First-principles data

r²SCAN run on Ni/a-ZrO₂ gate stack (remark: a learned potential made the glass) finished: work function Φ of the detached electrode = 4.38 eV, unrelaxed work of separation = 1.94 J/m2
r2SCAN+rVV10 with HSE06 band edges run on tetragonal CuGaS₂(110)/cubic ZnS(110) heterointerface finished: valence band step from ZnS to CuGaS₂ = 0.921 eV, conduction band step from ZnS to CuGaS₂ = -0.300 eV
r2SCAN+rVV10 with HSE06 band edges run on rock-salt CdO(100)/tetragonal SnO₂(110) heterointerface finished: valence band step from SnO₂ to CdO = 0.258 eV, conduction band step from SnO₂ to CdO = -1.72 eV
r2SCAN with HSE06 band edges run on Mg on CdSe(000-1) (remark: this method failed a lab check: a barrier's change between two contacts on one III–V crystal; this method failed a lab check: a barrier's change between two nitrides or other such compounds on Si or Ge) finished: Schottky barrier Φn = -0.230 eV, Schottky barrier Φp = 1.65 eV
r2SCAN+rVV10 run on cubic BaNbO₃(111)/rhombohedral CaSnF₆(112̄0), fit 2 (remark: this method failed a lab check: work of separation) finished: work of separation W_sep = 3.44 J/m2
r2SCAN+rVV10 run on cubic Fe(111)/orthorhombic SrZnO₂(001) (remark: this method failed a lab check: work of separation) finished: work of separation W_sep = 1.83 J/m2
r2SCAN+rVV10 run on cubic ZrRu(110)/cubic BaS(100), fit 2 (remark: this method failed a lab check: work of separation) finished: work of separation W_sep = 1.23 J/m2
r²SCAN run on ZrTi2W2AlC4 in P63/mmc, (10-16) surface finished: work function = 4.60 eV
r2SCAN+rVV10 run on Cd₉PbTl₆Te₆F₁₄ in No. 119 finished: ρ = 6.99 g/cm³, decomposition energy (negative if stable) = 33 meV atom⁻¹, cohesive energy = 3.17 eV atom⁻¹
HSE06 with spin–orbit coupling run on In0.3125Ga0.6875As0.75Sb0.25/In0.0625Al0.8125Ga0.125As0.625Sb0.375 on InP(001) finished: conduction band step from In₀.₃₁₂₅Ga₀.₆₈₇₅As₀.₇₅Sb₀.₂₅ to In₀.₀₆₂₅Al₀.₈₁₂₅Ga₀.₁₂₅As₀.₆₂₅Sb₀.₃₇₅ = 0.772 eV, valence band step from In₀.₀₆₂₅Al₀.₈₁₂₅Ga₀.₁₂₅As₀.₆₂₅Sb₀.₃₇₅ to In₀.₃₁₂₅Ga₀.₆₈₇₅As₀.₇₅Sb₀.₂₅ = 0.318 eV, calculated band gap Eg of In₀.₃₁₂₅Ga₀.₆₈₇₅As₀.₇₅Sb₀.₂₅ = 0.495 eV, calculated band gap Eg of In₀.₀₆₂₅Al₀.₈₁₂₅Ga₀.₁₂₅As₀.₆₂₅Sb₀.₃₇₅ = 1.58 eV
r2SCAN+rVV10 run on trigonal CaMg₂Bi₂(0001)/cubic ZrOS(100) finished: work of separation W_sep = 1.63 J/m2, d_min (film–substrate) = 1.94 Å, interfacial dipole energy = 0.852 eV
r²SCAN run on Mo₄K₃O₁₂ in No. 229 finished: misfit strain ε on the SrTiO₃(111) substrate (optimal simple match with symmetry preserved) = 0.6 %
r²SCAN run on AuCu3-type YIn3 in Pm-3m finished: ρ = 7.33 g/cm³, decomposition energy (negative if stable) = -96 meV atom⁻¹, cohesive energy = 3.36 eV atom⁻¹, density of states at the Fermi energy = 0.49 per eV per atom
r2SCAN+rVV10 run on cubic BaMoO₃(100)/cubic Ge(100), fit 3 finished: d_min (film–substrate) = 2.50 Å, interfacial dipole energy = -1.31 eV
r2SCAN+rVV10 run on rock-salt LiF(100)/tetragonal Cu₂CdGeSe₄(001) finished: work of separation W_sep = 0.285 J/m2, d_min (film–substrate) = 2.44 Å, interfacial dipole energy = -0.628 eV
r2SCAN+rVV10 run on fluorite-type PtIn₂(111)/hexagonal AlN(101̄0) finished: d_min (film–substrate) = 2.18 Å, interfacial dipole energy = 0.152 eV